{"formula": "pyroxene-type BiGaO₃", "case": "As incorporated on the Bi sublattice (As(Bi)), 1 in 8", "xc": "r2SCAN", "substitution energy E_sub [eV]": 0.67}
{"formula": "Zr4Co7Ge6", "sg": "Im-3m", "case": "Pb substituting for Ge, 1 in 12", "xc": "PBEsol", "substitution energy E_sub [eV]": 2.28}
{"formula": "Sc₃PdNi₂", "sg": "No. 123", "case": "Co incorporated on the Ni sublattice (Co(Ni)), 1 in 8", "xc": "r2SCAN-L", "remark": "doubtful: it includes the strain energy of another functional's geometry", "substitution energy E_sub [eV]": 0.34}
{"formula": "Sr4PSe2", "sg": "Cmcm", "case": "Te substituting for P, 1 in 6", "xc": "r2SCAN", "substitution energy E_sub [eV]": -0.56}
{"formula": "YPdAs", "sg": "No. 157", "case": "Al incorporated on the As sublattice (Al(As)) (next to 3 Pd and 6 Y), 1 in 9", "xc": "r2SCAN+D3(BJ)", "remark": "doubtful", "substitution energy E_sub [eV]": 2.45}
{"formula": "CdIn2O4", "sg": "I41/amd", "case": "Ta substituting for In, 1 in 8", "xc": "r2SCAN", "remark": "doubtful", "substitution energy E_sub [eV]": -1.72}
{"formula": "ordered W₀.₂₅Mo₀.₇₅Se₀.₇₅Te₁.₂₅", "sg": "No. 1", "case": "Br incorporated on the Te sublattice (Br(Te)) (site 2 of 5), 1 in 10", "xc": "r2SCAN", "remark": "doubtful: it includes the strain energy of another functional's geometry", "substitution energy E_sub [eV]": 0.55}
{"formula": "Ga3AlP2Sb2", "sg": "C2", "case": "Ge substituting for P, 1 in 8", "xc": "PET-OMAD-S (machine-learned potential)", "substitution energy E_sub [eV]": 1.19}
{"formula": "HfPdIn₂", "sg": "No. 123", "case": "Zn incorporated on the In sublattice (Zn(In)), 1 in 16", "xc": "PET-OMAD-S (machine-learned potential)", "substitution energy E_sub [eV]": 0.16}
{"formula": "Mg₂NbRh₄In", "sg": "No. 123", "case": "Ge incorporated on the In sublattice (Ge(In)), 1 in 4", "xc": "r2SCAN+SOC", "remark": "doubtful: it includes the strain energy of another functional's geometry", "substitution energy E_sub [eV]": 0.19}
{"formula": "TaMnIr₂", "sg": "No. 123", "case": "Pb incorporated on the Ta sublattice (Pb(Ta)), 1 in 8", "xc": "MACE-MPA-0 (machine-learned potential)", "substitution energy E_sub [eV]": 3.21}
{"formula": "LaIr4Se8", "sg": "R-3m", "case": "Br substituting for Se (site 1 of 2), 1 in 16", "xc": "vdW-DF2", "remark": "doubtful: it includes the strain energy of another functional's geometry", "substitution energy E_sub [eV]": -1.01}
{"formula": "Sn2Te2Se", "case": "S substituting for Se in a sheet, 1 in 7", "xc": "r2SCAN", "substitution energy E_sub [eV]": 0.08}
{"formula": "Sc₄InSe₆", "sg": "No. 11", "case": "Zn incorporated on the In sublattice (Zn(In)), 1 in 4", "xc": "r2SCAN+rVV10", "remark": "doubtful: it includes the strain energy of another functional's geometry", "substitution energy E_sub [eV]": 0.35}
{"formula": "Mg2Cd3S3Se2", "sg": "Cm", "case": "P substituting for S (next to 1 Cd and 3 Mg), 1 in 9", "xc": "PBEsol", "substitution energy E_sub [eV]": 3.08}
{"formula": "Mg₄YAu₅", "sg": "No. 123", "case": "Ga incorporated on the Au sublattice (Ga(Au)) (site 1 of 3), 1 in 20", "xc": "AM05", "remark": "doubtful: it includes the strain energy of another functional's geometry", "substitution energy E_sub [eV]": 0.77}
{"formula": "Nb2Mn3Rh", "sg": "P63/mmc", "case": "Cu substituting for Rh, 1 in 6", "xc": "PET-MAD-S 1.6 (machine-learned potential)", "substitution energy E_sub [eV]": 1.24}
{"formula": "Mg2Cd2S3Se", "sg": "P3m1", "case": "Hg substituting for Cd (next to 1 S and 3 Se), 1 in 8", "xc": "HSE06", "remark": "doubtful: it includes the strain energy of another functional's geometry", "substitution energy E_sub [eV]": 0.97}
{"formula": "CdSnPSb", "sg": "No. 1", "case": "Bi incorporated on the Sn sublattice (Bi(Sn)), 1 in 10", "xc": "r2SCAN", "remark": "doubtful", "substitution energy E_sub [eV]": 1.06}
{"formula": "Ba2RuInO6", "sg": "Fm-3m", "case": "Hg substituting for In, 1 in 4", "xc": "PBEsol", "remark": "not the ground state", "substitution energy E_sub [eV]": 3.95}
{"formula": "Ga₂AlBN₄", "sg": "No. 111", "case": "Ge incorporated on the B sublattice (Ge(B)), 1 in 4", "xc": "r2SCAN", "substitution energy E_sub [eV]": 2.82}
{"formula": "AgSnBi", "sg": "No. 216", "case": "Mg incorporated on the Ag sublattice (Mg(Ag)), 1 in 8", "xc": "LAK", "remark": "doubtful: it includes the strain energy of another functional's geometry", "substitution energy E_sub [eV]": -0.61}
{"formula": "antifluorite magnesium germanide", "sg": "No. 225", "case": "Y incorporated on the Mg sublattice (Y(Mg)), 1 in 32", "xc": "AM05", "substitution energy E_sub [eV]": -0.28}
{"formula": "Cd₅ZnS₂Se₄", "sg": "No. 8", "case": "Sb incorporated on the Se sublattice (Sb(Se)) (site 3 of 4), 1 in 12", "xc": "HSE06", "substitution energy E_sub [eV]": 2.84}
{"formula": "InB₂P₂As", "sg": "No. 156", "case": "Se incorporated on the As sublattice (Se(As)), 1 in 4", "xc": "r2SCAN+SOC", "substitution energy E_sub [eV]": 1.28}
{"formula": "FeAl₃Si₂", "sg": "No. 60", "case": "Ga incorporated on the Si sublattice (Ga(Si)), 1 in 8", "xc": "r2SCAN+rVV10", "substitution energy E_sub [eV]": 0.17}
{"formula": "ordered Rb₀.₅Li₀.₅Br", "sg": "No. 129", "case": "Se incorporated on the Br sublattice (Se(Br)) (6-fold site), 1 in 16", "xc": "SevenNet-l3i5 (machine-learned potential)", "remark": "doubtful: the cell's symmetry or starting geometry may have kept it from a lower structure", "substitution energy E_sub [eV]": 2.38}
{"formula": "Ag5Cu4", "sg": "C2/m", "case": "Pt substituting for Ag (site 2 of 3), 1 in 20", "xc": "r2SCAN+rVV10", "remark": "doubtful: it includes the strain energy of another functional's geometry", "substitution energy E_sub [eV]": -0.46}
{"formula": "HfNb₂Al₂", "sg": "No. 127", "case": "Hg incorporated on the Al sublattice (Hg(Al)), 1 in 12", "xc": "r2SCAN+rVV10", "substitution energy E_sub [eV]": 1.73}
{"formula": "MgSc4Zr", "sg": "P4/mmm", "case": "Lu substituting for Sc (next to 8 Sc and 4 Zr), 1 in 16", "xc": "MS-B86bl", "remark": "doubtful: it includes the strain energy of another functional's geometry", "substitution energy E_sub [eV]": 0.06}
{"formula": "Mn5Si3-type Zr₅Si₃", "sg": "No. 193", "case": "Bi incorporated on the Zr sublattice (Bi(Zr)) (8-fold site), 1 in 20", "xc": "MACE-MPA-0 (machine-learned potential)", "substitution energy E_sub [eV]": 2.56}
{"formula": "B2 YbCd", "case": "Sn incorporated on the Cd sublattice (Sn(Cd)), 1 in 16", "xc": "MACE-MPA-0 (machine-learned potential)", "substitution energy E_sub [eV]": -0.65}